1. Ga2STe [P-3m1]: GW (G0W0@PBEsol) calculated smallest direct gap 1.519 eV
2. Li2AgBiBr6 [R3], +3% biaxial strain in the (0001) plane: mTASK calculated smallest direct gap 3.986 eV
3. 8H-SiC [P63mc], at 6 GPa: GFN1-xTB (tight binding) calculated smallest direct gap 2.845 eV; vs experiment: SiC (3C, F-43m) at ambient pressure: smallest direct gap 5.8 eV (X5v-X1c critical point transition, assigned with band calculation, reflectivity)
4. InPS2Se2 [P1]: LDA (VWN) calculated smallest direct gap 1.976 eV
5. GeBr4 [I-42m], on the lattice of SiBr4: r2SCAN+D3(BJ) calculated smallest direct gap 3.390 eV
6. PdSeO4 [C2/c]: HSE06 calculated smallest direct gap 3.518 eV
7. cuprite (Cu2O), +3% biaxial (111) strain at constant perpendicular cell length: SCAN+rVV10 calculated smallest direct gap 0.663 eV; vs experiment: unstrained Cu2O (Pn-3m): band gap 2.1 eV (298 K)
8. Ag2S5Sr2Th [C2/m]: HISS+SOC calculated smallest direct gap 2.581 eV, hole mass (harmonic mean over directions) 0.774 m_e